Simulation summary

| crystal | functional | elastic constant (C11) [GPa] | elastic constant (C12) [GPa] | elastic constant (C13) [GPa] | elastic constant (C33) [GPa] | elastic constant (C44) [GPa] | elastic constant (C66) [GPa] |
|---|---|---|---|---|---|---|---|
| alpha″-Fe8N | r2SCAN meta-GGA | 273 | 153 | 149 | 319 | 87.2 | 120 |